First-principles data

Experimentally, unstrained PtNi3 (Cu3Au type, Pm-3m) has a saturation moment per atom of 0.415 μB (0 K, ordered state). According to DFT (LDA), L12 PtNi₃ (#221) ((111) biaxial strain, ε = +1%) has a net magnetization of 0.6 μB/atom.
In the lab, unstrained Mn3Ge (D0_22, I4/mmm) shows a saturation moment per atom of 0.23 μB (298 K, composition Mn3.4Ge). At the DFT-r2SCAN level, Mn3Ge (Pm-3m) (+1.5% shear strain between [001] and [110]) shows a net magnetization of 2.3 μB/atom.
At the r2SCAN-L level, Fe2Si (P4/mmm) (spins ferromagnetic) shows a net magnetization of 0.8 μB/atom.
According to optB88-vdW+U, Ce1 Mg4 Nd1 Si4 (#139) has a net magnetization of 0.3 μB/atom.